Simulation summary

formula & system & method & remark & electromechanical coupling kt² [%] \\
\hline
wurtzite AlN with B on 25% of the cation sites & stress-free, one quasi-random Al36B12N48 cell & LDA & the same calculation in r2SCAN+rVV10 missed its lab check & 2.9 \\
Zn and Si co-doped wurtzite AlN (16.7% and 16.7% of cation sites, respectively) & film orientation (0001), -1% biaxial strain, Al$_{32}$Zn$_8$Si$_8$N$_{48}$ simulation cell, one quasi-random structure & LDA & the same calculation in r2SCAN+rVV10 missed its lab check & 3.6 \\
w-AlN:Gd with Gd at 33.3% of cation sites & film orientation (0001), +2% biaxial strain, Al$_{32}$Gd$_{16}$N$_{48}$ simulation cell, one quasi-random structure & LDA & the same calculation in r2SCAN+rVV10 missed its lab check & 16.5 \\
w-AlN:Sc with Sc at 33.3% of cation sites & film orientation (0001), -3% biaxial strain, Al$_{32}$Sc$_{16}$N$_{48}$ simulation cell, one quasi-random structure & r²SCAN & the same calculation in r2SCAN+rVV10 missed its lab check & 6.4 \\
Ca and Sn co-doped wurtzite AlN (12.5% and 12.5% of cation sites, respectively) & zero stress, one Al$_{36}$Ca$_6$Sn$_6$N$_{48}$ special quasirandom structure (SQS) & LDA & the same calculation in r2SCAN+rVV10 missed its lab check & 9.0 \\
cation-deficient wurtzite AlN with 2.08% of cation sites vacant to compensate Ge on 6.25% of cation sites & zero stress, one Al$_{44}$Ge$_3$N$_{48}$ special quasirandom structure (SQS) & r2SCAN+rVV10 & this method missed its lab check & 7.0 \\
wurtzite ZnO with Li on 4.17% of the cation sites and In on 4.17% of the cation sites & stress-free, one quasi-random Zn44Li2In2O48 cell & GGA-PBEsol & not checked against measurements & 8.1 \\
Be and Zr co-doped wurtzite GaN (8.33% and 8.33% of cation sites, respectively) & zero stress, one Ga$_{40}$Be$_4$Zr$_4$N$_{48}$ special quasirandom structure (SQS) & r²SCAN & not checked against measurements & 2.4 \\